Simulation summary

MgZrSb (I4/mmm), (001) surface plane, film 14.7 angstroms in thickness
functional: PET-OMat-S (machine-learned potential)
surface energy: 0.48 J/m2

Ag2HgGeSe3Te (Cm), (010) surface plane, film 4.2 angstroms in thickness
functional: MS0
electron affinity: 3.98 eV

ZrTi4Pt3Si8 (Pm), Co substituting for Pt (site 2 of 3), 1 in 6
functional: r2SCAN+rVV10
substitution energy: 0.63 eV

Ca3Ni2Ga3 (C2/m)
functional: DFT-PBEsol
formation energy: -0.42 eV/atom

NiTa2S6, sheet
functional: DFT (r2SCAN)
remark: doubtful
density of states within about 0.4 eV of the Fermi level: 0.135 states/eV per atom

Sr2Pb (Pnma), (001) surface plane, film 10.1 angstroms in thickness
functional: DFT-PBEsol
ionization potential: 2.66 eV

zinc-blende InP (F-43m)
functional: hybrid DFT (HSE06)
computed widest gap near the Fermi level: 1.383 eV
computed gap between filled and empty levels: 1.383 eV
lab value: band gap 1.35 eV (300 K)

SrSc2In3 (P4/mmm), substitutional lead on the indium site (Pb_In) (14-fold site), sublattice concentration 1/12
functional: DFT-PBEsol
density of states within about 0.4 eV of the Fermi level: 0.756 states/eV per atom

LaScAgGa, (110) film, approximately 13 Å thick
functional: DFT (r2SCAN)
density of states within about 0.2 eV of the Fermi level: 0.765 states/eV per atom

CoMnS3 (P21/m), (010) surface plane, film 9.8 angstroms in thickness
functional: HISS
magnetic moment: 0.67 μB/atom

ZrCo6Si6 (P6/mmm)
functional: WC
remark: doubtful: it includes the strain energy of another functional's geometry
formation energy: -0.66 eV/atom

SrPtAl2 (R-3m), (10-10) surface plane, film 9.9 angstroms in thickness
functional: DFT (r2SCAN)
mean distance to the nearest neighbour: 2.666 Å
distance between the film's outermost nuclei: 8.865 Å
shortest distance between two atoms: 2.433 Å

CuAuO2 (P63/mmc), (10-10) surface plane, film 12.9 angstroms in thickness
functional: DFT-PBEsol
magnetic moment: 0.00 μB/atom

MnNi5Al2 (I4/mmm)
functional: DFT (r2SCAN)
density of states within about 0.4 eV of the Fermi level: 0.661 states/eV per atom
spin polarisation near the Fermi level: -23.66 %
largest spin moment on one atom: 3.713 μB

Nb2TiSnS4Se4 (C2/m)
functional: hybrid DFT (HSE06)
remark: doubtful: it includes the strain energy of another functional's geometry
formation energy: -0.90 eV/atom

CaMg6Cu6 (C2/m), neutral Mg vacancy (site 3 of 3), 26-atom cell
functional: DFT (r2SCAN)
mean outward shift of the defect site's first shell of neighbours: -0.053 Å
largest shift of a host atom: 0.451 Å

CsCdAs, (100) film, thickness: approx. 9 Å, indexing: ordered cell, substitution: Sb for outermost As
functional: hybrid DFT (HSE06)
computed smallest direct gap: 0.931 eV

Pd3Cu2 (P4/mmm)
functional: SevenNet-0 (machine-learned potential)
elastic constant C44: 77.51 GPa
Poisson's ratio (Hill average): 0.397
longitudinal speed of sound in a polycrystal: 4.423 km/s
transverse speed of sound in a polycrystal: 1.825 km/s
elastic Debye temperature: 254.4 K

L12-ordered CoPt3, substitutional rhodium on the cobalt site (Rh_Co), sublattice concentration 1/8
functional: DFT-PBEsol
remark: doubtful
substitution energy: 0.10 eV

SrYAgSe3 (P21/m), (001) surface, 8.9 Å film
functional: hybrid DFT (HSE06)
computed band gap: 2.36 eV

LaAg3Al (I4mm), (100) surface, 4.3 Å film
functional: DFT-PBEsol
work function: 3.82 eV

Mg2Sc2Ag3 (R-3m), (0001) surface plane, film 14.2 angstroms in thickness
functional: BLYP
density of states within about 0.2 eV of the Fermi level: 0.689 states/eV per atom

Nb3Te2 (I4/mmm), sheet, 2-layer
functional: r2SCAN+D3(BJ)
mean distance to the nearest neighbour: 2.880 Å
height between the outermost atoms: 15.14 Å
mean spacing of the layers: 9.166 Å

Ca3Pt6B2Si (C2/m)
functional: DFT (r2SCAN)
density of states within about 0.4 eV of the Fermi level: 0.320 states/eV per atom